Relaxed structures from a DFT study of these cases:
- H2O adsorbed on a full inhibitor layer of 3-hexyne (bound by hexyne + H* → C6H11*; 2.8 per nm²) on wurtzite CoO(0001) with 5.7 bridging OH per nm² (a model of cobalt's native oxide)
- the reaction C6H11O* + H2O → C6H12O + OH* at a full inhibitor layer of 3-hexyne (bound by hexyne + H* → C6H11*; 2.8 per nm²) on wurtzite CoO(0001) with 5.7 bridging OH per nm² (a model of cobalt's native oxide)
- the reaction C6H11* + H2O → C6H12O + H* at a full inhibitor layer of 3-hexyne (bound by hexyne + H* → C6H11*; 2.8 per nm²) on wurtzite CoO(0001) with 5.7 bridging OH per nm² (a model of cobalt's native oxide)

They can include metastable forms and reference structures, such as a clean host or a free molecule. Learned potentials proposed many of the starting structures, and made any amorphous part.

A slab (C24Co48H58O57), relaxed in r2SCAN+rVV10 with the first 40 atoms held:
187
Lattice="12.7368 0 0 -6.3684 11.0304 0 0 0 27.5" pbc="T T F"
H 1.754 0.906 6
H 8.122 0.905 6.001
H 0.161 3.662 6
H 6.529 3.664 6.001
H -1.429 6.42 6.001
H 4.937 6.42 6
H -3.023 9.176 6.001
H 3.343 9.177 6.001
O 1.616 0.841 6.953
O 7.983 0.842 6.953
O 4.662 0.851 7.036
O 11.029 0.853 7.035
O 0.023 3.599 6.952
O 3.07 3.609 7.035
O 6.391 3.6 6.953
O 9.437 3.61 7.036
O -1.568 6.356 6.953
O 1.477 6.366 7.035
O 4.799 6.357 6.953
O 7.845 6.368 7.035
O -3.161 9.113 6.953
O -0.115 9.124 7.035
O 3.206 9.114 6.953
O 6.253 9.125 7.036
Co -0.131 1.685 7.573
Co 6.237 1.686 7.574
Co -1.722 4.443 7.574
Co 4.645 4.444 7.574
Co -3.314 7.199 7.574
Co 3.053 7.201 7.574
Co -4.906 9.958 7.574
Co 1.461 9.959 7.574
Co 3.227 1.888 7.74
Co 9.595 1.89 7.74
Co 1.635 4.645 7.739
Co 8.002 4.647 7.74
Co 0.044 7.403 7.741
Co 6.411 7.405 7.739
Co -1.549 10.16 7.74
Co 4.818 10.162 7.739
O 6.339 1.815 9.534
O -0.102 1.887 9.513
O -1.679 4.624 9.525
O 4.778 4.57 9.505
O 3.155 7.337 9.538
O -3.21 7.369 9.526
O 1.54 10.028 9.522
O -4.828 10.147 9.494
O 3.217 1.822 9.675
O 9.49 1.86 9.693
O 1.626 4.587 9.698
O 7.954 4.662 9.701
O 0.021 7.307 9.717
O 6.383 7.409 9.695
O -1.527 10.113 9.687
O 4.744 10.166 9.703
Co 1.522 0.971 10.084
Co -0.074 3.73 10.139
Co 4.762 6.41 10.128
Co -3.212 9.238 10.103
Co 7.901 0.828 10.175
Co 6.354 3.652 10.182
Co -1.65 6.442 10.248
Co 3.135 9.174 10.219
Co 3.236 3.662 10.325
Co 6.362 9.268 10.328
Co 4.787 0.91 10.398
Co 11.095 0.989 10.371
Co 9.523 3.707 10.359
Co 1.626 6.422 10.393
Co 7.976 6.509 10.384
Co 0.007 9.153 10.421
O 1.469 0.992 11.985
O 4.88 6.247 12.039
O -3.257 9.321 11.999
O 7.94 0.57 12.087
O 6.458 3.598 12.121
O -0.079 3.791 12.074
O -1.679 6.397 12.195
O 3.188 9.102 12.157
O 3.323 3.631 12.279
O 9.474 3.671 12.335
O 6.34 9.327 12.304
O 4.763 0.939 12.358
O 11.046 1.076 12.36
O 1.717 6.354 12.415
O 7.962 6.579 12.387
O -0.033 9.055 12.385
Co 6.492 1.744 12.722
Co -0.003 1.96 12.738
Co -4.763 10.261 12.728
Co 1.631 4.445 12.8
Co 3.406 7.282 12.821
Co 6.27 7.443 12.829
Co -3.131 7.578 12.83
Co 9.28 1.789 12.901
Co 4.944 4.529 12.874
Co -1.654 4.588 12.883
Co 7.894 4.689 12.891
Co -0.004 7.179 12.933
Co 4.661 10.193 12.856
Co 3.076 1.787 12.992
Co 1.599 9.883 13.018
Co -1.671 10.076 13.089
O 1.444 2.735 14.005
O 2.605 0.146 14.204
O 4.835 7.673 14.159
O 7.787 1.908 14.254
O -2.291 8.616 14.258
H 0.068 4.266 14.638
H 2.677 8.475 14.6
H 7.733 2.772 14.701
H -1.606 8.117 14.731
H 4.8 8.464 14.711
O 4.15 10.61 14.714
H 5.34 3.248 14.813
O 7.56 4.585 14.847
O -0.512 6.698 14.797
H 6.479 0.639 14.887
C -0.978 4.4 14.909
O -0.566 10.96 14.868
H 11.3 2.308 14.998
H 1.466 2.572 14.955
C 5.202 4.321 15.005
H 3.092 4.137 15.124
H -4.538 9.05 15.09
C 2.169 9.324 15.073
C -1.271 5.729 15.209
C 6.401 4.994 15.28
C 3.044 10.386 15.347
H 3.667 5.768 15.376
H 5.068 0.197 15.455
H -3.145 6.72 15.479
C -3.743 10.954 15.523
C -1.577 3.209 15.614
C 3.875 4.721 15.621
H 10.076 3.326 15.714
H 7.108 6.949 15.683
H 0.207 8.64 15.659
H 6.292 10.615 15.795
H 3.611 1.718 15.963
C -4.471 9.709 15.961
C -2.451 6.109 16.065
H 1.734 6.768 16.104
C 1.17 8.855 16.112
H 9.571 1.276 16.206
C 6.46 6.209 16.164
H 5.475 6.657 16.277
C 3.215 0.791 16.383
H -2.991 5.21 16.353
C 9.142 0.315 16.48
C 6.87 10.013 16.5
H 8.071 0.463 16.615
H 6.313 9.088 16.677
H -3.882 9.163 16.703
C 1.674 7.595 16.815
H 0.98 9.641 16.844
H 0.151 2.868 16.885
C -0.935 2.963 16.981
H -1.531 7.837 17.018
C 3.739 4.524 17.132
H 2.669 7.744 17.244
C -2.016 6.9 17.3
H 11.431 2.048 17.447
H 4.108 3.542 17.434
H 2.693 4.607 17.438
H 8.037 5.399 17.425
H -5.815 10.556 17.443
C 7.047 5.839 17.532
H 0.998 7.287 17.616
H 4.477 10.666 17.644
H -1.129 3.799 17.657
H 4.3 5.277 17.686
C 3.407 10.835 17.777
C 3.321 0.603 17.869
H -1.312 6.327 17.907
H -2.882 7.137 17.919
H 6.416 5.118 18.052
H 2.955 9.897 18.101
H -3.183 10.576 18.114
H 4.34 0.852 18.19
H 7.132 6.73 18.157
H 1.307 1.194 18.456
H 2.476 2.502 18.527
H 9.645 0.536 18.578
C 2.341 1.435 18.704
H 2.486 1.253 19.772

A slab (C24Co48H56O56), relaxed in r2SCAN+rVV10 with the first 40 atoms held:
184
Lattice="12.7368 0 0 -6.3684 11.0304 0 0 0 27.5" pbc="T T F"
H 1.754 0.906 6
H 8.122 0.905 6.001
H 0.161 3.662 6
H 6.529 3.664 6.001
H -1.429 6.42 6.001
H 4.937 6.42 6
H -3.023 9.176 6.001
H 3.343 9.177 6.001
O 1.616 0.841 6.953
O 7.983 0.842 6.953
O 4.662 0.851 7.036
O 11.029 0.853 7.035
O 0.023 3.599 6.952
O 3.07 3.609 7.035
O 6.391 3.6 6.953
O 9.437 3.61 7.036
O -1.568 6.356 6.953
O 1.477 6.366 7.035
O 4.799 6.357 6.953
O 7.845 6.368 7.035
O -3.161 9.113 6.953
O -0.115 9.124 7.035
O 3.206 9.114 6.953
O 6.253 9.125 7.036
Co -0.131 1.685 7.573
Co 6.237 1.686 7.574
Co -1.722 4.443 7.574
Co 4.645 4.444 7.574
Co -3.314 7.199 7.574
Co 3.053 7.201 7.574
Co -4.906 9.958 7.574
Co 1.461 9.959 7.574
Co 3.227 1.888 7.74
Co 9.595 1.89 7.74
Co 1.635 4.645 7.739
Co 8.002 4.647 7.74
Co 0.044 7.403 7.741
Co 6.411 7.405 7.739
Co -1.549 10.16 7.74
Co 4.818 10.162 7.739
O 6.337 1.813 9.536
O -0.097 1.888 9.516
O -1.674 4.638 9.524
O 4.787 4.565 9.501
O 3.153 7.338 9.534
O -3.218 7.358 9.524
O 1.551 10.047 9.521
O -4.849 10.157 9.488
O 3.231 1.8 9.68
O 9.512 1.878 9.696
O 1.621 4.589 9.696
O 7.941 4.653 9.704
O 0.026 7.317 9.717
O 6.386 7.413 9.693
O -1.537 10.107 9.69
O 4.751 10.171 9.709
Co 1.524 0.971 10.095
Co -0.078 3.731 10.143
Co 4.765 6.411 10.111
Co -3.237 9.234 10.064
Co 7.913 0.853 10.165
Co 6.35 3.642 10.212
Co -1.646 6.453 10.247
Co 3.141 9.175 10.211
Co 3.235 3.653 10.295
Co 6.363 9.266 10.348
Co 4.806 0.903 10.413
Co 11.106 0.992 10.384
Co 9.525 3.727 10.362
Co 1.628 6.425 10.393
Co 7.968 6.498 10.392
Co 0.019 9.164 10.405
O 1.46 0.982 11.994
O 4.865 6.233 12.015
O -3.348 9.289 11.956
O 7.986 0.635 12.073
O -0.091 3.787 12.078
O 3.195 9.092 12.149
O 6.422 3.548 12.152
O 3.308 3.602 12.24
O -1.66 6.445 12.195
O 9.495 3.741 12.341
O 6.351 9.303 12.323
O 4.818 0.88 12.397
O 11.06 1.067 12.388
O 1.705 6.359 12.413
O 7.931 6.54 12.391
O -0.009 9.108 12.378
Co 6.516 1.712 12.844
Co 0.01 1.964 12.764
Co 1.63 4.441 12.783
Co 3.406 7.27 12.826
Co 6.244 7.416 12.847
Co -3.177 7.554 12.808
Co 4.673 10.182 12.841
Co -4.778 10.265 12.795
Co 9.331 1.857 12.892
Co 4.907 4.524 12.856
Co -1.626 4.643 12.895
Co 7.847 4.649 12.924
Co 0.015 7.227 12.937
Co -1.726 10.017 12.921
Co 3.085 1.776 12.978
Co 1.647 9.962 12.974
O 1.449 2.764 14.004
O 2.646 0.196 14.173
O 7.885 2.005 14.23
O 4.811 7.605 14.176
O -2.345 8.67 14.185
H 7.784 2.838 14.721
H 0.149 4.458 14.682
H -1.666 8.188 14.688
H 4.759 8.447 14.658
H 2.457 8.51 14.67
H 5.161 3.343 14.8
H 2.931 4.613 14.838
O -0.548 6.858 14.815
O 4.351 10.278 14.785
C -0.913 4.542 14.919
O 7.421 4.643 14.87
H 1.51 2.649 14.958
C 5.053 4.42 14.994
C 2.111 9.49 15.033
H -1.196 2.434 15.071
H 4.775 1.154 15.233
C -1.285 5.855 15.194
C 6.268 5.043 15.323
H -3.246 6.698 15.296
C 3.179 10.358 15.333
C 3.039 0.018 15.453
H 0.013 9.181 15.462
C -1.468 3.338 15.636
H 10.174 3.356 15.646
C 3.719 4.859 15.565
H 3.704 5.948 15.639
H 0.326 0.313 15.684
H -4.508 9.321 15.667
C 4.155 0.593 15.935
H 7.036 6.939 15.894
C -2.544 6.179 15.959
C 0.947 9.373 15.995
H 10.173 1.165 16.1
H 8.45 0.902 16.28
H 9.7 5.256 16.259
C 6.361 6.181 16.304
C -4.274 10.214 16.26
C 9.423 0.423 16.36
H 5.393 6.651 16.463
H 1.16 7.279 16.503
H 0.8 10.323 16.51
C -5.556 10.977 16.593
H 3.272 3.138 16.819
H 6.554 1.435 16.865
C 3.311 4.229 16.896
H -1.853 8.029 16.868
C 1.18 8.248 17.007
C -0.924 3.212 17.06
H 0.169 3.223 17.055
H 6.46 10.338 17.105
H 1.031 0.801 17.238
H 2.325 4.59 17.203
C -2.271 7.068 17.171
H -3.787 9.87 17.175
C 4.672 0.475 17.341
H -1.246 2.287 17.543
H 7.895 5.188 17.487
H 2.15 8.355 17.496
H -1.3 10.496 17.521
C 5.773 1.493 17.627
H 5.383 2.511 17.601
C 6.922 5.657 17.632
H -1.256 4.054 17.672
H 4.018 4.483 17.689
H -3.2 7.26 17.71
H 0.407 8.235 17.78
C 3.3 10.968 17.792
H -1.567 6.594 17.859
H 4.22 10.384 17.862
H 3.862 0.606 18.068
H 6.256 4.914 18.075
H 2.478 10.356 18.16
H 7.035 6.475 18.345
H 9.765 0.796 18.46
H 6.234 1.327 18.602

A slab (C18Co48H46O56), relaxed in r2SCAN+rVV10 with the first 40 atoms held:
168
Lattice="12.7368 0 0 -6.3684 11.0304 0 0 0 27.5" pbc="T T F"
H 1.754 0.906 6
H 8.122 0.905 6.001
H 0.161 3.662 6
H 6.529 3.664 6.001
H -1.429 6.42 6.001
H 4.937 6.42 6
H -3.023 9.176 6.001
H 3.343 9.177 6.001
O 1.616 0.841 6.953
O 7.983 0.842 6.953
O 4.662 0.851 7.036
O 11.029 0.853 7.035
O 0.023 3.599 6.952
O 3.07 3.609 7.035
O 6.391 3.6 6.953
O 9.437 3.61 7.036
O -1.568 6.356 6.953
O 1.477 6.366 7.035
O 4.799 6.357 6.953
O 7.845 6.368 7.035
O -3.161 9.113 6.953
O -0.115 9.124 7.035
O 3.206 9.114 6.953
O 6.253 9.125 7.036
Co -0.131 1.685 7.573
Co 6.237 1.686 7.574
Co -1.722 4.443 7.574
Co 4.645 4.444 7.574
Co -3.314 7.199 7.574
Co 3.053 7.201 7.574
Co -4.906 9.958 7.574
Co 1.461 9.959 7.574
Co 3.227 1.888 7.74
Co 9.595 1.89 7.74
Co 1.635 4.645 7.739
Co 8.002 4.647 7.74
Co 0.044 7.403 7.741
Co 6.411 7.405 7.739
Co -1.549 10.16 7.74
Co 4.818 10.162 7.739
O 6.298 1.837 9.532
O -0.096 1.858 9.523
O -1.642 4.598 9.539
O 4.791 4.602 9.504
O -3.212 7.358 9.537
O 1.522 10.043 9.511
O -4.818 10.185 9.482
O 3.137 7.356 9.554
O 3.217 1.812 9.677
O 9.485 1.872 9.672
O 1.578 4.583 9.705
O 7.947 4.639 9.705
O 0.005 7.286 9.715
O 6.381 7.372 9.687
O -1.586 10.106 9.694
O 4.728 10.14 9.68
Co 7.879 0.879 10.104
Co 1.519 0.98 10.167
Co -0.076 3.666 10.24
Co 6.341 3.66 10.222
Co 4.746 6.428 10.154
Co -3.268 9.223 10.155
Co 3.126 9.197 10.222
Co 6.375 9.261 10.246
Co 3.227 3.673 10.26
Co -1.661 6.413 10.263
Co -0.042 9.135 10.337
Co 4.776 0.907 10.419
Co 11.082 0.964 10.355
Co 9.536 3.706 10.357
Co 1.614 6.415 10.4
Co 7.976 6.483 10.388
O 7.967 0.616 12.008
O -3.406 9.291 12.044
O 1.549 1.031 12.059
O 4.805 6.34 12.093
O -0.065 3.644 12.191
O 6.412 3.579 12.169
O 3.343 3.663 12.193
O -1.675 6.366 12.216
O 3.236 9.24 12.207
O 6.397 9.244 12.172
O 11.008 1.008 12.284
O 9.503 3.675 12.327
O 4.861 0.892 12.39
O 1.713 6.357 12.43
O 7.943 6.51 12.395
O -0.148 9.02 12.362
Co 1.49 9.836 12.46
Co 6.543 1.729 12.824
Co 1.639 4.408 12.79
Co 3.34 7.391 12.813
Co 6.283 7.443 12.792
Co -3.164 7.53 12.827
Co 9.359 1.779 12.873
Co -1.616 4.554 12.915
Co 4.907 4.584 12.862
Co 7.896 4.623 12.908
Co -4.859 10.292 12.907
Co 0.018 1.82 13.008
Co 3.137 1.825 12.962
Co -0.015 7.144 12.964
Co 4.839 10.163 13.011
Co -1.832 10.063 13.052
O 4.8 8.186 14.045
O 1.679 2.819 14.098
O 2.912 0.108 14.17
O 12.525 0.16 14.166
O 7.924 1.908 14.213
O -2.294 8.561 14.241
H 7.852 2.715 14.745
H 0.027 4.187 14.711
H -1.576 8.102 14.706
H 5.241 3.385 14.82
O 7.513 4.612 14.86
H 3.019 4.771 14.943
O -0.412 6.697 14.862
H 5.14 1.071 15.042
C -1.006 4.411 14.982
C 5.146 4.462 15.009
H 4.807 8.165 15.003
H -6.239 11.002 15.043
H 11.165 2.351 15.112
H 1.743 2.827 15.057
C 6.375 5.08 15.276
C -1.21 5.758 15.282
C 3.36 0.045 15.444
H -3.062 6.788 15.564
H 7.216 6.995 15.645
C -1.722 3.277 15.684
H 9.933 3.441 15.687
C 3.842 4.867 15.665
C 4.537 0.586 15.811
H 3.856 5.927 15.931
H -4.489 9.627 15.856
C 6.504 6.319 16.13
C -2.358 6.197 16.158
H 5.552 6.837 16.235
H 0.989 0.976 16.392
C -3.922 10.382 16.413
H -2.899 5.323 16.513
H 7.145 1.043 16.581
H 3.485 2.957 16.625
C 3.487 4.02 16.888
H -1.383 7.957 16.978
C 1.506 0.338 17.114
H 6.184 2.432 17.072
H -0.138 2.904 17.124
C -1.222 3.047 17.111
C 5.127 0.54 17.194
H -3.333 9.844 17.16
C 6.395 1.383 17.299
H 2.501 4.286 17.28
C -1.866 7.046 17.331
H 7.936 5.361 17.451
C 7.015 5.938 17.523
H -1.003 10.535 17.474
H 11.053 2.164 17.561
H -1.444 3.908 17.746
H 4.218 4.153 17.688
H -5.617 10.856 17.715
H 2.065 1.003 17.775
H 4.402 0.886 17.941
H -1.142 6.497 17.939
H -2.704 7.328 17.971
H 6.278 5.333 18.054
H 7.213 6.832 18.116
H 6.825 1.333 18.301

A molecule (C6H12O), relaxed in r2SCAN+rVV10:
19
C6H12O
H -1.343 -0.309 -0.235
C 0.575 -2.553 0.701
C 0.269 -1.792 -0.594
C -0.273 -0.415 -0.355
C 0.478 0.685 -0.233
C -0.007 2.073 0.028
C -1.513 2.23 0.142
H -0.324 -2.646 1.311
H 1.319 -2.021 1.298
H 0.954 -3.556 0.496
H -0.451 -2.365 -1.184
H 1.174 -1.756 -1.216
H 0.482 2.428 0.943
H 0.383 2.713 -0.772
H -1.771 3.273 0.329
H -1.915 1.634 0.962
H -2.014 1.92 -0.776
O 1.844 0.679 -0.341
H 2.136 -0.224 -0.505

A slab (C18Co48H46O56), relaxed in r2SCAN+rVV10 with the first 40 atoms held:
168
Lattice="12.7368 0 0 -6.3684 11.0304 0 0 0 27.5" pbc="T T F"
H 1.754 0.906 6
H 8.122 0.905 6.001
H 0.161 3.662 6
H 6.529 3.664 6.001
H -1.429 6.42 6.001
H 4.937 6.42 6
H -3.023 9.176 6.001
H 3.343 9.178 6.001
O 1.616 0.842 6.953
O 7.983 0.842 6.953
O 4.662 0.851 7.036
O 11.029 0.853 7.035
O 0.023 3.598 6.952
O 3.07 3.609 7.035
O 6.391 3.6 6.953
O 9.437 3.61 7.036
O -1.568 6.356 6.953
O 1.477 6.366 7.036
O 4.799 6.357 6.953
O 7.845 6.368 7.035
O -3.161 9.113 6.953
O -0.115 9.124 7.035
O 3.206 9.114 6.953
O 6.253 9.126 7.036
Co -0.131 1.685 7.573
Co 6.238 1.686 7.574
Co -1.722 4.443 7.574
Co 4.645 4.444 7.574
Co -3.314 7.199 7.574
Co 3.053 7.201 7.574
Co -4.906 9.958 7.574
Co 1.46 9.959 7.574
Co 3.228 1.888 7.74
Co 9.595 1.89 7.74
Co 1.635 4.645 7.739
Co 8.002 4.647 7.74
Co 0.044 7.403 7.741
Co 6.411 7.405 7.739
Co -1.55 10.16 7.74
Co 4.818 10.162 7.739
O 6.3 1.838 9.531
O -0.094 1.857 9.523
O -1.643 4.6 9.539
O 4.79 4.601 9.503
O -3.212 7.36 9.538
O 1.521 10.041 9.512
O -4.818 10.186 9.482
O 3.136 7.356 9.554
O 3.217 1.813 9.677
O 9.487 1.872 9.673
O 1.579 4.582 9.705
O 7.948 4.64 9.706
O 0.007 7.285 9.715
O 6.38 7.372 9.685
O -1.59 10.106 9.694
O 4.726 10.143 9.68
Co 7.88 0.879 10.103
Co 1.521 0.979 10.17
Co -0.076 3.666 10.237
Co 6.341 3.661 10.22
Co 4.745 6.427 10.151
Co -3.271 9.225 10.161
Co 3.127 9.197 10.222
Co 6.375 9.261 10.243
Co 3.227 3.673 10.262
Co -1.662 6.415 10.262
Co -0.046 9.135 10.335
Co 4.777 0.907 10.417
Co 11.084 0.966 10.357
Co 9.536 3.707 10.358
Co 1.614 6.413 10.401
Co 7.976 6.484 10.387
O 7.973 0.623 12.008
O 1.551 1.026 12.061
O 4.803 6.338 12.089
O -3.411 9.294 12.05
O -0.066 3.643 12.188
O 6.414 3.58 12.167
O 3.341 3.662 12.195
O -1.676 6.369 12.215
O 3.229 9.239 12.209
O 6.394 9.246 12.166
O 11.012 1.009 12.289
O 9.501 3.679 12.328
O 4.864 0.893 12.386
O 1.711 6.357 12.43
O 7.942 6.513 12.394
O -0.15 9.019 12.36
Co 1.484 9.844 12.457
Co 6.545 1.731 12.823
Co 1.637 4.408 12.789
Co 3.341 7.39 12.809
Co 6.282 7.445 12.786
Co -3.164 7.533 12.83
Co 9.363 1.783 12.877
Co -1.616 4.557 12.91
Co 4.908 4.583 12.86
Co 7.894 4.627 12.909
Co -4.862 10.289 12.926
Co 0.022 1.819 13.011
Co 3.139 1.826 12.959
Co -0.016 7.145 12.964
Co 4.836 10.162 13.004
Co -1.834 10.067 13.056
O 4.803 8.18 14.043
O 1.67 2.818 14.097
O 2.926 0.117 14.173
O 12.557 0.134 14.155
O 7.926 1.915 14.213
O -2.295 8.563 14.244
H 7.854 2.721 14.747
H 0.026 4.202 14.703
H -1.576 8.106 14.71
H 5.238 3.388 14.816
O 7.509 4.622 14.862
H 3.015 4.759 14.928
O -0.411 6.708 14.865
H 5.158 1.076 15.042
C -1.005 4.423 14.979
C 5.141 4.465 15.006
H 4.817 8.141 15.001
H 11.167 2.361 15.106
H 1.736 2.827 15.057
H -6.275 11.009 15.062
C 6.37 5.083 15.281
C -1.206 5.768 15.289
C 3.374 0.058 15.447
H -3.059 6.789 15.584
C -1.717 3.286 15.682
H 9.938 3.449 15.69
C 3.833 4.869 15.653
H 7.201 6.998 15.675
C 4.554 0.596 15.813
H 3.839 5.932 15.905
H -4.473 9.641 15.86
C -2.346 6.205 16.176
C 6.496 6.309 16.153
H 5.542 6.821 16.275
H 1.001 0.991 16.372
C -3.911 10.399 16.416
H -2.879 5.33 16.54
H 7.151 1.098 16.593
H 3.484 2.969 16.634
C 3.475 4.035 16.884
H -1.369 7.972 16.977
C 1.511 0.358 17.104
H 6.161 2.467 17.083
H -0.128 2.905 17.113
C -1.211 3.052 17.107
C 5.141 0.555 17.196
H -3.325 9.868 17.17
C 6.392 1.422 17.308
H 2.483 4.298 17.263
C -1.85 7.062 17.34
H 7.946 5.34 17.444
C 7.021 5.906 17.536
H -0.969 10.553 17.472
H 11.062 2.172 17.558
H -1.425 3.915 17.742
H 4.198 4.184 17.689
H -5.618 10.878 17.701
H 2.062 1.028 17.766
H 4.407 0.882 17.943
H -1.123 6.519 17.948
H -2.685 7.349 17.982
H 6.294 5.284 18.06
H 7.215 6.79 18.145
H 6.819 1.379 18.312
